Simulation summary

stepped 4H-SiC(0001) surface with bilayer steps, H-terminated except at the reaction site, reaction BH3(g) → BH2* + H* (dissociative adsorption) at two neighbouring atoms of a step's edge (bare C and bare C), 2.62 nm² surface cell; r²SCAN+rVV10; r(B-C), bond formed, in the product geometry 1.55 Å; r(H-C), bond formed, in the product geometry 1.10 Å